DFT results

Calculations on the (11-20) face of InGa3N2As2 (space group R3m) (7.2 Å thick film) with HSE12s+SOC yield an electron affinity (EA) of 4.16 eV.